Calculated properties

Formula & Case & Method & Remark & Nuclear quadrupole coupling constant C_Q of ¹⁷O [MHz] \\
\hline
amorphous InGaZnO$_{4}$ with a low mass density of 5.24 g cm⁻³ & O atom (bonded to 1 In and 2 Ga; 3.43 Å from the defect) at an O vacancy holding two H (charge +2; as one H on metal and a hydroxyl; the missing O was bonded to 2 Ga and 1 Zn; nearest metals Ga at 1.8 Å, Zn at 2.0 Å, Ga at 2.7 Å, Zn at 3.1 Å and Zn at 3.6 Å) & HSE06 on r²SCAN geometries & such values missed their lab check; a learned potential made the glass & 5.85 \\